AlBaLaO6Ti (space group F-43m) was studied in r2SCAN+U, where its ρ_calc equals 6.28 g/cc.
LiNi3 (space group Pm-3m) was studied in r²SCAN, where its ρ_calc equals 7.22 g/cc, its decomposition energy (negative if stable) equals 70 meV/atom, its atomization energy per atom equals 3.81 eV atom⁻¹ and its electronic density of states at the Fermi level N(EF) equals 0.60 per eV per atom.
Cs2CuP (space group Cmcm) was studied in r²SCAN, where its ρ_calc equals 4.53 g/cc, its decomposition energy (negative if stable) equals -26 meV/atom and its atomization energy per atom equals 2.56 eV atom⁻¹.
BiGaMgS4 (space group P4/nnc) was studied in r2SCAN+rVV10, where its ρ_calc equals 4.52 g/cc, its decomposition energy (negative if stable) equals 97 meV/atom and its atomization energy per atom equals 3.67 eV atom⁻¹.